{"formula": "MoIr3Al2", "sg": "P4/mmm", "xc": "DFT-PBEsol", "DOS near E_F (about ±0.2 eV) [states/eV per atom]": 0.309}
{"formula": "GeSeTe", "sg": "P3m1", "case": "two-dimensional (2D) nanosheet, 1-layer slab", "xc": "rMS-RPBEl", "DOS near E_F (about ±0.2 eV) [states/eV per atom]": 0.476}
{"formula": "TaAlB", "sg": "Cmcm", "case": "(100) surface, 6.6 Å film", "xc": "DFT-r2SCAN", "DOS near E_F (about ±0.2 eV) [states/eV per atom]": 0.561}
{"formula": "TiRu3Al2", "case": "(010) surface slab, ~13 Å thick ({110} of the parent cubic lattice), outermost Al replaced by Ge", "xc": "HSE03", "DOS near E_F (about ±0.2 eV) [states/eV per atom]": 0.296}